Simulation summary

near-interface N dangling bond back-bonded to three Al atoms in Al2O3/Al0.25Ga0.75N(0001), interface 2 (Al2O3 on N-polar Al0.25Ga0.75N(000-1)), 1.3 Å into the Al0.25Ga0.75N by TASK (remark: one site in one model; the same calculation in HSE06 failed its lab check on Si and SiC) → +1/0 trap level above the Al0.25Ga0.75N valence band edge 0.08 eV, 0/-1 trap level above the Al0.25Ga0.75N valence band edge 0.93 eV